Task: estimate the ωB97M-V//r²SCAN+rVV10 result for the ligand transfer F* + SiCl(CH3)3 → Cl* + SiF(CH3)3, which hands Cl to a top Ga atom (originally bonded to 5 F) on GaF3(01-12) at its fivefold site (A = 2.01 nm² per surface cell) (remark: not checked against measurements; the ligand ends on another atom).
Answer: reaction energy from the separated reactants to the separated products -0.64 eV and desorption energy of the volatile product 0.91 eV

Task: estimate the RPBE//r²SCAN+rVV10 result for the reaction HCl(g) → Cl* + H* (dissociative adsorption; Cl goes to the In adatom and H to the In rest atom) at an adatom and the nearest rest atom (bare In and bare In) on InN(0001)-(2×2)-In_ad, clean surface (lateral cell area of 1.30 nm²) (remark: not checked against measurements; its electronic state is in doubt; the path was followed in a higher electronic state).
Answer: reaction energy from separated reactants to product -1.37 eV

Task: estimate the r²SCAN on r²SCAN+rVV10 geometries result for the reaction Si-O + NH3 → Si-NH2 + H-O of one molecule with one Si-O bond in densified amorphous SiO2 network (for one representative 1.62 Å Si–O bond, attacked Si coordinated by 4 O, leaving O by 2 Si, Si–O–Si angle 125°) (remark: the same calculation in r2SCAN+rVV10 missed its lab check on reaction energies; the glass is a bond-switching model; other bonds change too).
Answer: net reaction energy E_rxn (reference: molecule in vacuum and empty glass matrix, negative values favorable) 1.55 eV

Q: What does RPBE//rev-vdW-DF2 give for N2O* → N2* + O* on Rh(111) precovered with 9.9 O/nm² (lateral cell area: 1.01 nm²) (remark: not checked against measurements; the layer rearranges into a higher form than its reference, and a lower one may exist; the search may have missed a lower arrangement of the layer)?
A: The reaction energy at infinite separation of the adsorbed species is -0.85 eV.

Q: What does HSE06-D3(BJ)//r²SCAN+rVV10 give for the etch step *ZrF4 + HCl(g) → *ZrF4-Cl + H (on 1 O), where Cl is shared with Zr (HCl splitting its H-Cl bond) on fluorinated monoclinic ZrO2(-111) carrying 18.0 F per square nanometre (initial Zr coordination: O at 1.97, O at 1.99, O at 2.24, F at 2.02, F at 2.07, F at 2.16, F at 2.36 Å, lateral cell area 1.33 nm²) (remark: not checked against measurements; the product is barely a minimum; the surface is metastable, as it has a lower form)?
A: The product energy relative to the separated reactants is 1.05 eV.

Q: What does RPBE//rev-vdW-DF2 give for CHC(C)CHCHC(a) → CHCCHCHC(a) + C(a), Ni2Al3(10-11), Al termination (remark: not checked against measurements)?
A: The reaction energy at infinite separation of the adsorbed species is -0.64 eV.

Q: What does r²SCAN+rVV10//rev-vdW-DF2 give for the reaction Al(CH3CH(CH2)CH3)2I* → Al(CH3CH(CH2)CH3)2* + I* on Al-terminated D023-ZrAl3(110) (remark: this method puts whole depositions too far uphill)?
A: The reaction energy at infinite separation of the adsorbed species is -0.35 eV.

Q: What does RPBE//rev-vdW-DF2 give for the reaction CHC(C)CH(O)CC* → CHC(C)CHO* + C2* on Ir(100) (remark: not checked against measurements)?
A: The reaction energy at infinite separation of the adsorbed species is -0.70 eV.